When a 2H-AlGaN2 film 20 microns thick doped at 1.8 x 10^16 cm^-3 is calculated with Band-to-band tunnelling model with HSE06 gap and PBE momentum matrix elements, the base-10 logarithm of the tunnel current density at breakdown is -14.4 A/cm².
When Ba3RhO [Pnma] is calculated with a learned potential, on a structure that the potential relaxed and DFT didn't, the MLIP-relaxed volume (no DFT relaxation) is 27.95 Å³ per atom, the MLIP formation energy (MLIP-relaxed structure, no DFT relaxation) is -1.213 eV per atom and the energy relative to competing phases from a machine-learning potential, on a geometry optimized with the potential but not with DFT is 30 meV atom⁻¹.
We ran r2SCAN+rVV10 on the (001) surface plane of tetragonal La2RuIr [I4/mmm] and found that its surface energy is 1.17 J/m^2.
We ran r2SCAN+rVV10 on FrHf2N3 [P-3m1] and found that its computed VBM–CBM gap is 1.44 eV.
We ran PBEsol against the same mixture on orthorhombic NbPS [Immm] (compare: mixture) and found that its ΔE vs. competing-phase mixture (PBEsol) is 38 meV atom⁻¹.
When tetragonal NaHf4Rh3Au2 [P4/mmm] is calculated with r2SCAN, the computed VBM–CBM gap is 0.00 eV.
We ran r2SCAN on fluorite EuF2 and found that its computed VBM–CBM gap is 0.05 eV.
When HfO2: the (−111) surface of monoclinic HfO2 with 1 Cl, 1 O and 3 H added, structure 30ae34 is calculated with our DFT code (PBEsol), the energy change from the start is 0.06 eV.
We ran r2SCAN+D4 on sulvanite-type Cu3NbTe4 and found that its calculated density is 6.35 g/cm³ and its signed distance to the hull of all other phases (positive above) is -84 meV atom⁻¹.
We ran VASP (PBE) on Sr in AlN and found that its transition level referenced to the VBM is 0.8118 eV, its log10 of the hole-capture rate coefficient is -11.3 cm³/s, its temperature of the DLTS peak is 529 K and its radiative electron capture rate constant is 0.289 10⁻¹³ cm³/s.
When Hf2OsIr2Pt3 [C2/m] is calculated with r2SCAN, the average volume per atom is 15.6 Å³ per atom.
We ran r2SCAN+rVV10 on the (10-13) surface plane of hexagonal CeSbH [P63/mmc] and found that its surface energy is 1.16 J/m^2.
When Ag2ZnBr4 [Fd-3m] is calculated with r2SCAN+rVV10, the isochoric thermal pressure coefficient γV at 300 K from r²SCAN is 1.92 MPa/K.
When trigonal Cs6Gd4O9 [P-3] is calculated with r2SCAN, the ΔHf is -2.49 eV per atom.
When tetragonal ordered CuI0.5Cl0.5 [I-42d] is calculated with r2SCAN+rVV10, the computed VBM–CBM gap is 1.35 eV.
We ran r2SCAN on K2YInO4 [P2/m] and found that its ΔHf is -2.39 eV per atom.
We ran our DFT code (r2SCAN) on ZnTe:Li ([Li] = 10^20.6 cm⁻³, growth temperature 1000 °C, anion share 1) (remark: in holes, at the solubility limit) and found that its log₁₀ of the upper limit on doping in cm⁻³ is 20.51.
We ran PET-MAD, on structures that it relaxed and DFT didn't on the (001) surface plane of orthorhombic MgOsSi [Pnma] (remark: on (001), nearest to Os and Si) and found that its N2 dissociation barrier starting from the gas-phase molecule, with energies and relaxed structures from a machine-learned interatomic potential is 0.73 eV, its dissociation barrier of adsorbed N2 (MLIP, on MLIP-relaxed structures) is 1.41 eV, its ETS for N2 dissociation (relaxed and evaluated with an ML potential) is 0.73 eV and its MLIP energy of adjacent coadsorbed N2 fragments (MLIP-relaxed structures) is -1.50 eV.
When KGeSiH [P3m1] (wavelength: 2090) is calculated with at 2090 nm, r2SCAN carried to HSE06's gap by Miller's rule, the largest effective NLO coefficient among phase-matching directions at 2090 nm is 12.95 pm/V, the phase-matched figure of merit d_eff²/n³ at 2090 nm is 6.55 pm²/V², the powder SHG coefficient at 2090 nm is 11.85 pm/V and the maximum second-order NLO coefficient d with the second harmonic co-polarized with the 2090 nm pump is 16.11 pm/V.
We ran PBE on BaLa4Y5 [P63/mmc] (no spin) and found that its average volume per atom is 36.0 Å³ per atom.
We ran r2SCAN on La2NiSb4 [P-4m2] and found that its calculated density is 7.05 g/cm³, its cohesive energy is 4.18 eV per atom and its density of states at the Fermi level is 0.505 per eV per atom.
We ran r2SCAN on NbRuAs [F-43m] and found that its magnetization M is 0.00 μB per atom.
We ran PBE on the (221) surface plane of cubic La3Sn [Pm-3m] and found that its work function φ is 2.70 eV.
We ran r2SCAN on double perovskite Ca2ZnTeO6 and found that its computed VBM–CBM gap is 3.07 eV.
We ran PBE on the (001) surface plane of tetragonal KCu2Au4 [P4/mmm] and found that its surface energy is 0.35 J/m^2.
We ran r2SCAN on MnP-type VAs (spin-restricted) and found that its ΔHf is -0.57 eV per atom.
When rhombohedral ordered GaSe0.5S0.5 [R3m] is calculated with rev-vdW-DF2, the ΔHf is -0.61 eV per atom.
When tetragonal In2ZrBr6 [I4/m] is calculated with HSE06, the computed minimum direct band gap is 3.24 eV.
We ran r2SCAN+D4 on tetragonal YBiO2Cl2 [P4/nmm] and found that its electron density-of-states effective mass is 0.53 m₀, its minimum CB to CB+1 separation ΔE_min around the CBM is 0.02 eV, its electron effective mass in the lightest direction is 0.34 m₀, its largest principal value of the conduction-band effective mass tensor is 1.56 m₀, its splitting between the lowest and next conduction bands at the conduction band minimum is 0.14 eV and its valence-band DOS effective mass is 4.27 m₀.
We ran PBEsol on calcium-first Sc3Si5 on silicon doped at 3 × 10²⁰ per cm³ (2/3 gallium in atomic layer 2) and found that its work of separation W_sep is 2.26 J/m^2 and its depth of the Fermi level in the slab's own bands is 0.00 eV.
When tetragonal Hf2Ge3Sb [P4mm] is calculated with r2SCAN, the average volume per atom is 19.6 Å³ per atom.
When PbFCl-type ZrOS is calculated with r2SCAN, the bulk modulus B is 179 GPa.